Simulation summary

an isolated pair of neutral F and Co atoms, lowest electronic state found, relative to the separate atoms
functional: scalar-relativistic PBE0
remark: not checked against measurements
interaction potential at an internuclear distance of 0.9 Å: 48.80 eV
interaction potential at an internuclear distance of 1 Å: 27.50 eV
interaction potential at an internuclear distance of 1.1 Å: 14.11 eV
interaction potential at an internuclear distance of 1.2 Å: 5.954 eV
interaction potential at an internuclear distance of 1.3 Å: 1.150 eV
interaction potential at an internuclear distance of 1.4 Å: -1.581 eV

B–In pair (neutral atoms, isolated), most stable electronic state found, E = 0 for the dissociated atoms
functional: scalar-relativistic ωB97M-V
remark: not checked against measurements
interaction potential at an internuclear distance of 1.5 Å: 4.780 eV
interaction potential at an internuclear distance of 1.6 Å: 2.505 eV
interaction potential at an internuclear distance of 1.8 Å: -0.063 eV
interaction potential at an internuclear distance of 2 Å: -1.087 eV

Ar–Ga pair (neutral atoms, isolated), most stable electronic state found, E = 0 for the dissociated atoms
functional: scalar-relativistic r2SCAN
remark: not checked against measurements
interaction potential at an internuclear distance of 3 Å: 0.035 eV
interaction potential at an internuclear distance of 3.25 Å: -0.002 eV

Cd–Bi pair (neutral atoms, isolated), most stable electronic state found, E = 0 for the dissociated atoms
functional: scalar-relativistic r2SCAN
remark: not checked against measurements
interaction potential at an internuclear distance of 0.4 Å: 8719.0 eV
interaction potential at an internuclear distance of 0.45 Å: 6113.9 eV
interaction potential at an internuclear distance of 0.5 Å: 4439.1 eV
interaction potential at an internuclear distance of 0.6 Å: 2507.9 eV
interaction potential at an internuclear distance of 0.7 Å: 1458.9 eV
interaction potential at an internuclear distance of 0.8 Å: 874.4 eV

Y–Bi pair (neutral atoms, isolated), most stable electronic state found, E = 0 for the dissociated atoms
functional: scalar-relativistic r2SCAN
remark: not checked against measurements
interaction potential at an internuclear distance of 0.35 Å: 10900.2 eV
interaction potential at an internuclear distance of 0.4 Å: 7515.3 eV
interaction potential at an internuclear distance of 0.45 Å: 5270.6 eV
interaction potential at an internuclear distance of 0.5 Å: 3779.5 eV
interaction potential at an internuclear distance of 0.6 Å: 2091.9 eV
interaction potential at an internuclear distance of 0.7 Å: 1235.7 eV

He–Na pair (neutral atoms, isolated), most stable electronic state found, E = 0 for the dissociated atoms
functional: scalar-relativistic Hartree-Fock
remark: not checked against measurements
interaction potential at an internuclear distance of 2 Å: 0.367 eV
interaction potential at an internuclear distance of 2.2 Å: 0.268 eV
interaction potential at an internuclear distance of 2.4 Å: 0.205 eV
interaction potential at an internuclear distance of 2.6 Å: 0.158 eV
interaction potential at an internuclear distance of 2.8 Å: 0.122 eV
interaction potential at an internuclear distance of 3 Å: 0.092 eV

an isolated pair of neutral Mo and Sn atoms, lowest electronic state found, relative to the separate atoms
functional: scalar-relativistic Hartree-Fock
remark: not checked against measurements
interaction potential at an internuclear distance of 1.4 Å: 53.12 eV
interaction potential at an internuclear distance of 1.5 Å: 36.08 eV
interaction potential at an internuclear distance of 1.6 Å: 24.43 eV
interaction potential at an internuclear distance of 1.8 Å: 11.21 eV
interaction potential at an internuclear distance of 2 Å: 5.019 eV
interaction potential at an internuclear distance of 2.2 Å: 2.078 eV

Ne–Kr pair (neutral atoms, isolated), most stable electronic state found, E = 0 for the dissociated atoms
functional: scalar-relativistic MP2
remark: the same calculation in r2SCAN missed its lab check on noble gases' repulsion below 80 eV
interaction potential at an internuclear distance of 1.6 Å: 9.010 eV
interaction potential at an internuclear distance of 1.8 Å: 4.502 eV
interaction potential at an internuclear distance of 2 Å: 2.177 eV
interaction potential at an internuclear distance of 2.2 Å: 1.024 eV
interaction potential at an internuclear distance of 2.4 Å: 0.466 eV
interaction potential at an internuclear distance of 2.6 Å: 0.203 eV

He–Ag pair (neutral atoms, isolated), most stable electronic state found, E = 0 for the dissociated atoms
functional: scalar-relativistic CCSD(T)
remark: not checked against measurements
interaction potential at an internuclear distance of 0.07 Å: 10980.4 eV
interaction potential at an internuclear distance of 0.1 Å: 6374.4 eV
interaction potential at an internuclear distance of 0.125 Å: 4395.7 eV
interaction potential at an internuclear distance of 0.15 Å: 3188.6 eV
interaction potential at an internuclear distance of 0.2 Å: 1880.7 eV
interaction potential at an internuclear distance of 0.25 Å: 1222.7 eV

O–Kr pair (neutral atoms, isolated), most stable electronic state found, E = 0 for the dissociated atoms
functional: scalar-relativistic CCSD(T)
remark: not checked against measurements
interaction potential at an internuclear distance of 0.45 Å: 825.8 eV
interaction potential at an internuclear distance of 0.5 Å: 613.1 eV
interaction potential at an internuclear distance of 0.6 Å: 358.1 eV
interaction potential at an internuclear distance of 0.7 Å: 215.1 eV
interaction potential at an internuclear distance of 0.8 Å: 127.2 eV
interaction potential at an internuclear distance of 0.9 Å: 74.12 eV

Zn–Zr pair (neutral atoms, isolated), most stable electronic state found, E = 0 for the dissociated atoms
functional: scalar-relativistic PBE0
remark: not checked against measurements
interaction potential at an internuclear distance of 0.7 Å: 570.9 eV
interaction potential at an internuclear distance of 0.8 Å: 330.9 eV
interaction potential at an internuclear distance of 0.9 Å: 202.5 eV
interaction potential at an internuclear distance of 1 Å: 128.6 eV
interaction potential at an internuclear distance of 1.1 Å: 83.39 eV
interaction potential at an internuclear distance of 1.2 Å: 54.74 eV

Ag–Au pair (neutral atoms, isolated), most stable electronic state found, E = 0 for the dissociated atoms
functional: scalar-relativistic CCSD(T)
remark: not checked against measurements
interaction potential at an internuclear distance of 0.9 Å: 467.1 eV
interaction potential at an internuclear distance of 1 Å: 296.9 eV
interaction potential at an internuclear distance of 1.1 Å: 192.0 eV
interaction potential at an internuclear distance of 1.2 Å: 125.4 eV
interaction potential at an internuclear distance of 1.3 Å: 81.48 eV
interaction potential at an internuclear distance of 1.4 Å: 52.85 eV

Al–Ba pair (neutral atoms, isolated), most stable electronic state found, E = 0 for the dissociated atoms
functional: scalar-relativistic Hartree-Fock
remark: not checked against measurements
interaction potential at an internuclear distance of 0.6 Å: 801.9 eV
interaction potential at an internuclear distance of 0.7 Å: 491.0 eV
interaction potential at an internuclear distance of 0.8 Å: 308.8 eV
interaction potential at an internuclear distance of 0.9 Å: 204.7 eV
interaction potential at an internuclear distance of 1 Å: 142.9 eV
interaction potential at an internuclear distance of 1.1 Å: 103.3 eV

an isolated pair of neutral W and Bi atoms, lowest electronic state found, relative to the separate atoms
functional: scalar-relativistic MP2
remark: not checked against measurements; lacks spin-orbit coupling, which matters here
interaction potential at an internuclear distance of 1.2 Å: 151.3 eV
interaction potential at an internuclear distance of 1.3 Å: 100.3 eV
interaction potential at an internuclear distance of 1.4 Å: 66.31 eV
interaction potential at an internuclear distance of 1.6 Å: 28.41 eV
interaction potential at an internuclear distance of 1.8 Å: 10.73 eV
interaction potential at an internuclear distance of 2 Å: 2.659 eV

an isolated pair of neutral V and Sb atoms, lowest electronic state found, relative to the separate atoms
functional: scalar-relativistic MP2
remark: not checked against measurements; less sure, as one determinant describes the pair poorly
interaction potential at an internuclear distance of 2.4 Å: -0.929 eV

S–Fe pair (neutral atoms, isolated), most stable electronic state found, E = 0 for the dissociated atoms
functional: scalar-relativistic PBE0
remark: not checked against measurements
interaction potential at an internuclear distance of 0.5 Å: 820.9 eV
interaction potential at an internuclear distance of 0.6 Å: 476.0 eV
interaction potential at an internuclear distance of 0.7 Å: 278.2 eV
interaction potential at an internuclear distance of 0.8 Å: 158.0 eV
interaction potential at an internuclear distance of 0.9 Å: 92.19 eV
interaction potential at an internuclear distance of 1 Å: 56.45 eV

B–Au pair (neutral atoms, isolated), most stable electronic state found, E = 0 for the dissociated atoms
functional: scalar-relativistic ωB97M-V
remark: not checked against measurements
interaction potential at an internuclear distance of 0.2 Å: 6268.1 eV
interaction potential at an internuclear distance of 0.25 Å: 3861.3 eV
interaction potential at an internuclear distance of 0.3 Å: 2538.3 eV
interaction potential at an internuclear distance of 0.35 Å: 1723.4 eV
interaction potential at an internuclear distance of 0.4 Å: 1201.3 eV
interaction potential at an internuclear distance of 0.45 Å: 860.9 eV

an isolated pair of neutral Fe and Xe atoms, lowest electronic state found, relative to the separate atoms
functional: scalar-relativistic ωB97M-V
remark: not checked against measurements
interaction potential at an internuclear distance of 0.7 Å: 666.2 eV
interaction potential at an internuclear distance of 0.8 Å: 414.9 eV
interaction potential at an internuclear distance of 0.9 Å: 261.7 eV
interaction potential at an internuclear distance of 1 Å: 164.0 eV
interaction potential at an internuclear distance of 1.1 Å: 105.7 eV
interaction potential at an internuclear distance of 1.2 Å: 71.24 eV

an isolated pair of neutral Na and Ir atoms, lowest electronic state found, relative to the separate atoms
functional: scalar-relativistic ωB97M-V
remark: not checked against measurements
interaction potential at an internuclear distance of 0.6 Å: 682.7 eV
interaction potential at an internuclear distance of 0.7 Å: 398.6 eV
interaction potential at an internuclear distance of 0.8 Å: 244.5 eV

K–Nb pair (neutral atoms, isolated), most stable electronic state found, E = 0 for the dissociated atoms
functional: scalar-relativistic Hartree-Fock
remark: not checked against measurements
interaction potential at an internuclear distance of 2 Å: 4.457 eV
interaction potential at an internuclear distance of 2.2 Å: 2.660 eV
interaction potential at an internuclear distance of 2.4 Å: 1.698 eV
interaction potential at an internuclear distance of 2.6 Å: 1.096 eV

Cl–Cd pair (neutral atoms, isolated), most stable electronic state found, E = 0 for the dissociated atoms
functional: scalar-relativistic PBE0
remark: not checked against measurements
interaction potential at an internuclear distance of 2.2 Å: -1.901 eV

Mn–Ba pair (neutral atoms, isolated), most stable electronic state found, E = 0 for the dissociated atoms
functional: scalar-relativistic ωB97M-V
remark: not checked against measurements
interaction potential at an internuclear distance of 0.3 Å: 8592.2 eV
interaction potential at an internuclear distance of 0.35 Å: 5802.8 eV
interaction potential at an internuclear distance of 0.4 Å: 4074.5 eV
interaction potential at an internuclear distance of 0.45 Å: 2912.2 eV
interaction potential at an internuclear distance of 0.5 Å: 2081.3 eV
interaction potential at an internuclear distance of 0.6 Å: 1121.5 eV

Au–Bi pair (neutral atoms, isolated), most stable electronic state found, E = 0 for the dissociated atoms
functional: scalar-relativistic CCSD(T)
remark: not checked against measurements; lacks spin-orbit coupling, which matters here
interaction potential at an internuclear distance of 2 Å: 2.491 eV
interaction potential at an internuclear distance of 2.2 Å: -0.737 eV
interaction potential at an internuclear distance of 2.4 Å: -1.875 eV

Mg–As pair (neutral atoms, isolated), most stable electronic state found, E = 0 for the dissociated atoms
functional: scalar-relativistic r2SCAN
remark: not checked against measurements
interaction potential at an internuclear distance of 1.8 Å: 2.655 eV
interaction potential at an internuclear distance of 2 Å: 0.499 eV
interaction potential at an internuclear distance of 2.2 Å: -0.368 eV
interaction potential at an internuclear distance of 2.4 Å: -0.745 eV

an isolated pair of neutral Ne and W atoms, lowest electronic state found, relative to the separate atoms
functional: scalar-relativistic LDA
remark: not checked against measurements; lacks spin-orbit coupling, which matters here
interaction potential at an internuclear distance of 1.4 Å: 12.39 eV
interaction potential at an internuclear distance of 1.5 Å: 7.624 eV
interaction potential at an internuclear distance of 1.6 Å: 4.719 eV
interaction potential at an internuclear distance of 1.8 Å: 1.964 eV
interaction potential at an internuclear distance of 2 Å: 1.048 eV
interaction potential at an internuclear distance of 2.2 Å: 0.593 eV

Mn–Re pair (neutral atoms, isolated), most stable electronic state found, E = 0 for the dissociated atoms
functional: scalar-relativistic CCSD(T)
remark: not checked against measurements; lacks spin-orbit coupling, which matters here
interaction potential at an internuclear distance of 1.1 Å: 76.84 eV
interaction potential at an internuclear distance of 1.2 Å: 44.80 eV
interaction potential at an internuclear distance of 1.3 Å: 25.74 eV
interaction potential at an internuclear distance of 1.4 Å: 14.49 eV
interaction potential at an internuclear distance of 1.5 Å: 8.242 eV
interaction potential at an internuclear distance of 1.8 Å: 2.123 eV

an isolated pair of neutral Mo and Tl atoms, lowest electronic state found, relative to the separate atoms
functional: scalar-relativistic r2SCAN
remark: not checked against measurements
interaction potential at an internuclear distance of 0.4 Å: 7772.6 eV
interaction potential at an internuclear distance of 0.45 Å: 5424.6 eV
interaction potential at an internuclear distance of 0.5 Å: 3880.4 eV
interaction potential at an internuclear distance of 0.6 Å: 2138.7 eV
interaction potential at an internuclear distance of 0.7 Å: 1248.8 eV
interaction potential at an internuclear distance of 0.8 Å: 742.6 eV

Ge–Kr pair (neutral atoms, isolated), most stable electronic state found, E = 0 for the dissociated atoms
functional: scalar-relativistic PBE0
remark: not checked against measurements
interaction potential at an internuclear distance of 0.6 Å: 1051.4 eV
interaction potential at an internuclear distance of 0.7 Å: 584.2 eV
interaction potential at an internuclear distance of 0.8 Å: 342.0 eV
interaction potential at an internuclear distance of 0.9 Å: 212.8 eV
interaction potential at an internuclear distance of 1 Å: 138.6 eV
interaction potential at an internuclear distance of 1.1 Å: 92.79 eV

an isolated pair of neutral Ne and Co atoms, lowest electronic state found, relative to the separate atoms
functional: scalar-relativistic LDA
remark: not checked against measurements
interaction potential at an internuclear distance of 0.15 Å: 9265.4 eV
interaction potential at an internuclear distance of 0.2 Å: 5256.0 eV
interaction potential at an internuclear distance of 0.25 Å: 3287.2 eV
interaction potential at an internuclear distance of 0.3 Å: 2215.6 eV
interaction potential at an internuclear distance of 0.35 Å: 1518.3 eV
interaction potential at an internuclear distance of 0.4 Å: 1038.6 eV

Si–Te pair (neutral atoms, isolated), most stable electronic state found, E = 0 for the dissociated atoms
functional: scalar-relativistic CCSD(T)
remark: not checked against measurements
interaction potential at an internuclear distance of 0.25 Å: 7766.3 eV
interaction potential at an internuclear distance of 0.3 Å: 5183.6 eV
interaction potential at an internuclear distance of 0.35 Å: 3590.8 eV
interaction potential at an internuclear distance of 0.45 Å: 1831.5 eV
interaction potential at an internuclear distance of 0.5 Å: 1361.8 eV
interaction potential at an internuclear distance of 0.6 Å: 808.2 eV

Na–Sc pair (neutral atoms, isolated), most stable electronic state found, E = 0 for the dissociated atoms
functional: scalar-relativistic PBE0
remark: not checked against measurements
interaction potential at an internuclear distance of 0.9 Å: 86.28 eV
interaction potential at an internuclear distance of 1 Å: 60.08 eV
interaction potential at an internuclear distance of 1.1 Å: 41.33 eV
interaction potential at an internuclear distance of 1.2 Å: 28.27 eV
interaction potential at an internuclear distance of 1.3 Å: 19.37 eV
interaction potential at an internuclear distance of 1.4 Å: 13.31 eV

an isolated pair of neutral Kr and In atoms, lowest electronic state found, relative to the separate atoms
functional: scalar-relativistic PBE0
remark: not checked against measurements
interaction potential at an internuclear distance of 2.2 Å: 2.801 eV
interaction potential at an internuclear distance of 2.4 Å: 1.434 eV
interaction potential at an internuclear distance of 2.6 Å: 0.722 eV
interaction potential at an internuclear distance of 2.8 Å: 0.350 eV
interaction potential at an internuclear distance of 3 Å: 0.158 eV
interaction potential at an internuclear distance of 3.25 Å: 0.046 eV